| Compound | System | Method | Remark | Bader charge of the reacting Mo atom at the transition state [e] | Bader charge of the reacting Hf atom at the transition state [e] | Bader charge of the reacting N atom at the transition state [e] |
|---|---|---|---|---|---|---|
| Mo(110) clean surface | reaction Hf(NMe2)4 → Hf(NMe2)3* + NMe2* (dissociative adsorption), 1.12 nm² supercell | r²SCAN+rVV10 | the saddle covers only a later part of the step | 0.31 | 2.02 | -1.19 |